Ti3CuAl2 [P4/mmm] by HSE06 → elastic constant C33 158.8 GPa, elastic constant C44 92.96 GPa, Poisson's ratio (Hill average) 0.312, longitudinal speed of sound in a polycrystal 6.457 km/s, transverse speed of sound in a polycrystal 3.373 km/s, elastic Debye temperature 451.6 K
AlB2N3 [P3m1], [11-20] axis strained uniaxially by +0.5% by M06-2X → calculated smallest direct gap 8.777 eV